DFT results

Crystal & Symmetry & Functional & Result \\
\hline
Zn3Ga7 & C2/m & DFT-r2SCAN & per-atom electron population of the occupied Zn(3d) states 10; occupied Zn 3d band center relative to the Fermi level -7.80 eV; per-atom electron population of the occupied Ga(4s) states 1.3; occupied Ga 4s band center relative to the Fermi level -5.63 eV; per-atom electron population of the occupied Ga(4p) states 2.2; occupied Ga 4p band center relative to the Fermi level -4.48 eV \\
C$_{18}$H$_{22}$NiO$_{14}$ & P$\bar{1}$ & r²SCAN+rVV10 & per-atom electron population of the occupied O(2p) states 4.7; mean energy of the filled oxygen 2p states measured from the valence band edge -4.37 eV \\
CaLa$_2$Y$_4$ intermetallic & R$\bar{3}$m & DFT-r2SCAN & per-atom electron population of the occupied La(5d) states 2.5; occupied La 5d band center relative to the Fermi level -1.02 eV; per-atom electron population of the occupied La(4f) states 0.1; occupied La 4f band center relative to the Fermi level -0.67 eV; per-atom electron population of the occupied Y(4d) states 2.0; occupied Y 4d band center relative to the Fermi level -0.90 eV \\
C$_8$H$_4$N$_4$O$_2$Pb & C222$_1$ & r²SCAN+rVV10 & per-atom electron population of the occupied O(2p) states 4.7; mean energy of the filled oxygen 2p states measured from the valence band edge -3.35 eV; per-atom electron population of the occupied N(2p) states 3.3; mean energy of the filled nitrogen 2p states measured from the valence band edge -3.43 eV; per-atom electron population of the occupied H(1s) states 0.7; mean energy of the filled hydrogen 1s states measured from the valence band edge -5.38 eV \\
europium cadmium antimonide (Eu$_{11}$Cd$_6$Sb$_{12}$) & C2/m & r²SCAN+rVV10 & per-atom electron population of the occupied Eu(5d) states 1.6; per-atom electron population of the occupied Eu(4f) states 6.9; occupied Eu 4f band center relative to the Fermi level -0.37 eV; per-atom electron population of the occupied Cd(4d) states 9.9; occupied Cd 4d band center relative to the Fermi level -9.69 eV; per-atom electron population of the occupied Sb(5s) states 1.5 \\
TlBaMoF6 & P-31c & r²SCAN+U & per-atom electron population of the occupied Mo(4d) states 3.9; mean energy of the filled molybdenum 4d states measured from the valence band edge -2.55 eV; per-atom electron population of the occupied F(2p) states 5.7; mean energy of the filled fluorine 2p states measured from the valence band edge -4.30 eV \\
Ni$_2$Ga intermetallic & C2/m & DFT-r2SCAN & per-atom electron population of the occupied Ni(3d) states 8.9; occupied Ni 3d band center relative to the Fermi level -1.95 eV; per-atom electron population of the occupied Ga(4s) states 1.2; occupied Ga 4s band center relative to the Fermi level -7.60 eV; per-atom electron population of the occupied Ga(4p) states 2.5; occupied Ga 4p band center relative to the Fermi level -4.41 eV \\
Sn$_2$GeF$_6$ & P$\bar{1}$ & DFT-r2SCAN & per-atom electron population of the occupied Ge(4p) states 1.0; mean energy of the filled germanium 4p states measured from the valence band edge -3.66 eV; per-atom electron population of the occupied F(2p) states 5.6; mean energy of the filled fluorine 2p states measured from the valence band edge -4.33 eV \\
Hf$_2$Zr$_4$Ti intermetallic & C2/m & DFT-r2SCAN & per-atom electron population of the occupied Hf(5d) states 3.0; occupied Hf 5d band center relative to the Fermi level -1.48 eV; per-atom electron population of the occupied Zr(4d) states 3.2; occupied Zr 4d band center relative to the Fermi level -1.41 eV; per-atom electron population of the occupied Ti(3d) states 2.8; occupied Ti 3d band center relative to the Fermi level -1.11 eV \\
BaIn$_7$Sn$_5$ intermetallic & Imm2 & DFT-r2SCAN & per-atom electron population of the occupied Ba(5p) states 6.0; occupied Ba 5p band center relative to the Fermi level -14.47 eV; per-atom electron population of the occupied In(5s) states 1.4; occupied In 5s band center relative to the Fermi level -4.60 eV; per-atom electron population of the occupied In(5p) states 1.8; occupied In 5p band center relative to the Fermi level -3.54 eV \\
calcium zinc aluminum oxide (Ca$_3$ZnAl$_4$O$_{10}$) & Pca2$_1$ & DFT-r2SCAN & per-atom electron population of the occupied Zn(3d) states 9.9; mean energy of the filled zinc 3d states measured from the valence band edge -3.96 eV; per-atom electron population of the occupied Al(3p) states 0.7; mean energy of the filled aluminum 3p states measured from the valence band edge -3.26 eV; per-atom electron population of the occupied O(2p) states 5.3; mean energy of the filled oxygen 2p states measured from the valence band edge -2.16 eV \\
V$_6$CrRu intermetallic & Pm$\bar{3}$ & DFT-r2SCAN & per-atom electron population of the occupied V(3d) states 3.9; occupied V 3d band center relative to the Fermi level -1.60 eV; per-atom electron population of the occupied Cr(3d) states 5.1; occupied Cr 3d band center relative to the Fermi level -1.77 eV; per-atom electron population of the occupied Ru(4d) states 7.3; occupied Ru 4d band center relative to the Fermi level -2.98 eV \\
Se$_2$O$_5$ & P2$_1$/c & r²SCAN+rVV10 & per-atom electron population of the occupied Se(4p) states 1.8; mean energy of the filled selenium 4p states measured from the valence band edge -4.88 eV; per-atom electron population of the occupied O(2p) states 4.7; mean energy of the filled oxygen 2p states measured from the valence band edge -2.31 eV \\
Bi$_2$Sb$_2$Te$_3$ & R$\bar{3}$m & r²SCAN+rVV10 & per-atom electron population of the occupied Sb(5p) states 2.8; per-atom electron population of the occupied Te(5s) states 1.9; occupied Te 5s band center relative to the Fermi level -11.69 eV; per-atom electron population of the occupied Te(5p) states 4.2; occupied Te 5p band center relative to the Fermi level -3.23 eV \\
potassium lead scandium chloride (KPbScCl$_6$) & P$\bar{3}$1c & r²SCAN+rVV10 & per-atom electron population of the occupied Cl(3p) states 5.5; mean energy of the filled chlorine 3p states measured from the valence band edge -1.65 eV \\
Ru2AuGa3 & P4/mmm & DFT-r2SCAN & per-atom electron population of the occupied Ru(4d) states 7.5; occupied Ru 4d band center relative to the Fermi level -2.35 eV; per-atom electron population of the occupied Au(5d) states 9.6; occupied Au 5d band center relative to the Fermi level -5.56 eV; per-atom electron population of the occupied Ga(4s) states 1.0; occupied Ga 4s band center relative to the Fermi level -7.72 eV \\
barium yttrium gold silicide (BaYAuSi$_3$) & Fmmm & DFT-r2SCAN & per-atom electron population of the occupied Si(3p) states 3.2; occupied Si 3p band center relative to the Fermi level -3.56 eV \\
YAgAu$_2$ intermetallic & Fm$\bar{3}$m & DFT-r2SCAN & per-atom electron population of the occupied Y(4d) states 2.2; occupied Y 4d band center relative to the Fermi level -3.08 eV; per-atom electron population of the occupied Ag(4d) states 9.8; occupied Ag 4d band center relative to the Fermi level -4.71 eV; per-atom electron population of the occupied Au(5d) states 9.7; occupied Au 5d band center relative to the Fermi level -4.77 eV \\
Sc$_2$RhPt intermetallic & P4/mmm & DFT-r2SCAN & per-atom electron population of the occupied Sc(3d) states 1.8; occupied Sc 3d band center relative to the Fermi level -2.95 eV; per-atom electron population of the occupied Rh(4d) states 8.5; occupied Rh 4d band center relative to the Fermi level -2.80 eV; per-atom electron population of the occupied Pt(5d) states 9.0; occupied Pt 5d band center relative to the Fermi level -4.07 eV \\
La$_2$Pd$_3$Cu$_2$ intermetallic & Cmcm & DFT-r2SCAN & per-atom electron population of the occupied Cu(3d) states 9.7; occupied Cu 3d band center relative to the Fermi level -2.63 eV \\
YMnNi4 & Cmmm & DFT-r2SCAN & per-atom electron population of the occupied Y(4d) states 2.3; occupied Y 4d band center relative to the Fermi level -2.58 eV; per-atom electron population of the occupied Mn(3d) states 5.7; occupied Mn 3d band center relative to the Fermi level -2.71 eV; per-atom electron population of the occupied Ni(3d) states 8.9; occupied Ni 3d band center relative to the Fermi level -1.85 eV \\
YPt$_2$ZnGa$_2$ intermetallic & P$\bar{3}$m1 & DFT-r2SCAN & per-atom electron population of the occupied Ga(4s) states 1.3; occupied Ga 4s band center relative to the Fermi level -7.20 eV; per-atom electron population of the occupied Ga(4p) states 2.5; occupied Ga 4p band center relative to the Fermi level -3.70 eV \\
Hf$_2$MoFe$_3$ intermetallic & R$\bar{3}$m & DFT-r2SCAN & per-atom electron population of the occupied Hf(5d) states 3.1; occupied Hf 5d band center relative to the Fermi level -2.16 eV; per-atom electron population of the occupied Mo(4d) states 5.5; occupied Mo 4d band center relative to the Fermi level -2.48 eV; per-atom electron population of the occupied Fe(3d) states 6.7; occupied Fe 3d band center relative to the Fermi level -2.65 eV \\
B3 BeS & - & DFT-r2SCAN & per-atom electron population of the occupied S(3p) states 4.5; mean energy of the filled sulfur 3p states measured from the valence band edge -2.73 eV \\
actinium iron nitride (AcFeN$_3$) & C2/m & DFT-r2SCAN & per-atom electron population of the occupied Fe(3d) states 6.5; mean energy of the filled iron 3d states measured from the valence band edge -2.33 eV; per-atom electron population of the occupied Ac(6d) states 1.4; mean energy of the filled actinium 6d states measured from the valence band edge -3.38 eV; per-atom electron population of the occupied Ac(5f) states 0.4; mean energy of the filled actinium 5f states measured from the valence band edge -3.33 eV \\
CaPtP2O7 & Imma & DFT-r2SCAN & per-atom electron population of the occupied Pt(5d) states 8.4; mean energy of the filled platinum 5d states measured from the valence band edge -3.55 eV; per-atom electron population of the occupied P(3p) states 1.0; mean energy of the filled phosphorus 3p states measured from the valence band edge -8.40 eV; per-atom electron population of the occupied O(2p) states 4.9; mean energy of the filled oxygen 2p states measured from the valence band edge -6.25 eV \\
barium gold arsenide (Ba$_6$Au$_5$As) & Immm & DFT-r2SCAN & per-atom electron population of the occupied Ba(5p) states 6.0; occupied Ba 5p band center relative to the Fermi level -14.29 eV; per-atom electron population of the occupied Au(5d) states 9.9; occupied Au 5d band center relative to the Fermi level -4.52 eV; per-atom electron population of the occupied As(4s) states 1.8; occupied As 4s band center relative to the Fermi level -9.88 eV \\
thallium copper scandium fluoride (TlCuScF$_6$) & C2 & r²SCAN+U & per-atom electron population of the occupied Sc(3d) states 1.0; mean energy of the filled scandium 3d states measured from the valence band edge -3.53 eV; per-atom electron population of the occupied F(2p) states 5.6; mean energy of the filled fluorine 2p states measured from the valence band edge -2.99 eV \\
ordered Cd$_{0.5}$Zn$_{0.5}$SiP$_2$ & I$\bar{4}$ & DFT-r2SCAN & per-atom electron population of the occupied Cd(4d) states 10; mean energy of the filled cadmium 4d states measured from the valence band edge -8.21 eV; per-atom electron population of the occupied Zn(3d) states 10; mean energy of the filled zinc 3d states measured from the valence band edge -6.69 eV; per-atom electron population of the occupied Si(3p) states 2.4; per-atom electron population of the occupied P(3p) states 4.1 \\
potassium yttrium bismuth selenide (K$_4$Y$_3$BiSe$_8$) & R$\bar{3}$m & r²SCAN+rVV10 & per-atom electron population of the occupied Se(4p) states 4.9; mean energy of the filled selenium 4p states measured from the valence band edge -1.45 eV \\
YMgNi$_4$ intermetallic & F$\bar{4}$3m & DFT-r2SCAN & per-atom electron population of the occupied Y(4d) states 2.7; occupied Y 4d band center relative to the Fermi level -2.53 eV; per-atom electron population of the occupied Ni(3d) states 8.9; occupied Ni 3d band center relative to the Fermi level -1.78 eV \\
C$_4$H$_{14}$N$_2$O$_{11}$S$_2$U & C2/c & r²SCAN+rVV10 & per-atom electron population of the occupied N(2p) states 3.6; mean energy of the filled nitrogen 2p states measured from the valence band edge -6.71 eV; per-atom electron population of the occupied H(1s) states 0.6; mean energy of the filled hydrogen 1s states measured from the valence band edge -5.48 eV; per-atom electron population of the occupied U(6d) states 1.7; mean energy of the filled uranium 6d states measured from the valence band edge -3.67 eV \\